DFT results

According to r2SCAN meta-GGA, HfRh5In4 [P4/mmm] has a unscreened plasma energy of free electrons of 3.63 eV, a least unscreened plasma energy over polarisations of 2.52 eV, a lowest plasmon of 12.57 eV, a sunlight absorbed by an opaque piece of 48 %, a daylight through a 10 nm film of 31 % and a width of hyperbolic range of 0.00 eV.

At the r2SCAN meta-GGA level, Ti3Ru4Zn [R-3m] shows a unscreened plasma energy of free electrons of 4.26 eV, a least unscreened plasma energy over polarisations of 4.19 eV, a lowest plasmon of 11.03 eV, a sunlight absorbed by an opaque piece of 43 %, a daylight through a 10 nm film of 12 % and a width of hyperbolic range of 0.00 eV.